PBEsol run on Zn at the coincidence interface of Cu(111) with N-terminated WC-type TaN(0001), one solute atom per 0.66 nm², matched at 4:3 surface cells, rotated by 30°, TaN strained by -0.6% and -0.6% (remark: the same calculation in r2SCAN missed its lab check; an idealized interface, with no sites tried inside the TaN; the fracture surfaces are metastable) finished: Rice-Wang change in the work of separation per solute atom (negative if embrittling) (solute on the Cu fracture surface) = -0.21 eV
r2SCAN run on In at the Σ11 (332)[1-10] symmetric tilt grain boundary in bcc Mo, one solute atom per 0.93 nm² (remark: only its sign was checked against measurements) finished: Rice-Wang change in the work of separation per solute atom (negative if embrittling) (solute at its most stable site on either fracture surface) = -1.68 eV, change in the work of separation per area (solute at its most stable site on either fracture surface) = -0.29 J/m²
r2SCAN run on O at the Rh(111)/TiN(111) coincidence interface with Ti-terminated TiN, one solute atom per 1.00 nm², matched at 16:13 surface cells, rotated by 13.9°, TiN strained by -0.4% and -0.4% (remark: this method missed its lab check; an idealized interface, with no sites tried inside the TiN; the conductor would break within itself first) finished: Rice-Wang change in the work of separation per solute atom (negative if embrittling) (solute on the TiN fracture surface) = -3.84 eV, change in the work of separation per area (solute on the TiN fracture surface) = -0.61 J/m²
PBEsol run on C at the Σ3 (111)[1-10] symmetric tilt grain boundary in bcc W, one solute atom per 0.70 nm² (remark: only its sign in r2SCAN was checked against measurements) finished: Rice-Wang change in the work of separation per solute atom (negative if embrittling) (solute at its most stable site on either fracture surface) = 1.20 eV
r2SCAN run on Hf at the Cu(111)/TiN(111) coincidence interface with N-terminated TiN, one solute atom per 0.66 nm², matched at 4:3 surface cells, rotated by 30°, TiN strained by -2.4% and -2.4% (remark: this method missed its lab check; an idealized interface, with no sites tried inside the TiN; the two sides sheared, so it depends on the coverage) finished: Rice-Wang change in the work of separation per solute atom (negative if embrittling) (solute on the TiN fracture surface) = -1.50 eV, change in the work of separation per area (solute on the TiN fracture surface) = -0.36 J/m²
RPBE run on Zr-doped Cu Σ5 (310)[001] symmetric tilt grain boundary (fcc), one solute atom per 0.81 nm² (remark: only its sign in r2SCAN was checked against measurements) finished: Rice-Wang change in the work of separation per solute atom (negative if embrittling) (solute left where the cleavage finds it) = 1.47 eV
r2SCAN run on Sc at the (10-12)[1-210] symmetric tilt grain boundary in hcp Ru, one solute atom per 0.69 nm² (remark: only its sign was checked against measurements) finished: Rice-Wang change in the work of separation per solute atom (negative if embrittling) (solute at its most stable site on either fracture surface) = -1.17 eV, change in the work of separation per area (solute at its most stable site on either fracture surface) = -0.27 J/m²
r2SCAN run on Al on the Si site at the coincidence interface between B20 CoSi(001) and Ti-terminated TiN(111), one solute atom per 1.15 nm², matched at 6:15 surface cells, rotated by 0°, TiN strained by 1.5% and -2.4% (remark: this method missed its lab check; an idealized interface, with no sites tried inside the TiN; the host has moments that may be an artifact; the interface was relaxed in a higher electronic state; the conductor would break within itself first) finished: Rice-Wang change in the work of separation per solute atom (negative if embrittling) (solute on the TiN fracture surface) = 2.47 eV, change in the work of separation per area (solute on the TiN fracture surface) = 0.34 J/m²
r2SCAN run on interstitial F at the Σ3 (111)[1-10] symmetric tilt grain boundary in CsCl-type RhAl, one solute atom per 0.61 nm² (remark: not checked against measurements; the fracture surfaces are metastable) finished: Rice-Wang change in the work of separation per solute atom (negative if embrittling) (solute at its most stable site on either fracture surface) = -3.06 eV, change in the work of separation per area (solute at its most stable site on either fracture surface) = -0.80 J/m², free-surface segregation energy from an interstitial site in bulk RhAl (negative if bound) (solute at its most stable site on either fracture surface) = -5.17 eV
r2SCAN run on F at the coincidence boundary between Mo (110) and Ru (0001), one solute atom per 1.05 nm², matched at 15:16 surface cells, rotated by 24.7°, Ru strained by 3% and 0.9% (remark: this method missed its lab check; an idealized interface, with no sites tried inside the Ru) finished: Rice-Wang change in the work of separation per solute atom (negative if embrittling) (solute on the Ru fracture surface) = -2.86 eV, change in the work of separation per area (solute on the Ru fracture surface) = -0.44 J/m²
PBEsol run on interstitial H at the Σ5 (310)[001] symmetric tilt grain boundary in fluorite NiSi2, one solute atom per 0.92 nm² (remark: not checked against measurements; the fracture surfaces are metastable; the cut leaves faces that lie above the crystal's plain ones) finished: Rice-Wang change in the work of separation per solute atom (negative if embrittling) (solute at its most stable site on either fracture surface) = -0.73 eV
PBEsol run on Nb at the Mo/TiN coincidence phase boundary, (110) plane of Mo against the Ti-terminated (111) plane of TiN, one solute atom per 0.98 nm², matched at 14:13 surface cells, rotated by 0.8°, TiN strained by 0.2% and -2.7% (remark: the same calculation in r2SCAN missed its lab check; an idealized interface, with no sites tried inside the TiN) finished: Rice-Wang change in the work of separation per solute atom (negative if embrittling) (solute on the Mo fracture surface) = -0.26 eV
RPBE run on NiAl (CsCl prototype), Σ5 (310)[001] symmetric tilt GB, Ta on Ni site, one solute atom per 0.78 nm² (remark: not checked against measurements) finished: Rice-Wang change in the work of separation per solute atom (negative if embrittling) (solute left where the cleavage finds it) = 1.48 eV
PBEsol run on B-for-Si substitution at the (211) twin boundary in C11b MoSi2, one solute atom per 0.85 nm² (remark: not checked against measurements) finished: Rice-Wang change in the work of separation per solute atom (negative if embrittling) (solute at its most stable site on either fracture surface) = 0.56 eV
RPBE run on Cu substituting for Si at the (011) twin boundary in MnP-type NiSi, one solute atom per 0.66 nm² (remark: not checked against measurements) finished: Rice-Wang change in the work of separation per solute atom (negative if embrittling) (solute at its most stable site on either fracture surface) = -0.26 eV
r2SCAN run on Cl-segregated Cu(111)/3C-SiC(-1-1-1) coincidence interface, C-terminated, one solute atom per 0.72 nm², matched at 13:9 surface cells, rotated by 13.9°, SiC strained by -1.4% and -1.4% (remark: this method missed its lab check; an idealized interface, with no sites tried inside the SiC; includes a transfer of charge that parted faces wouldn't have) finished: Rice-Wang change in the work of separation per solute atom (negative if embrittling) (solute on the SiC fracture surface) = -2.85 eV, change in the work of separation per area (solute on the SiC fracture surface) = -0.63 J/m²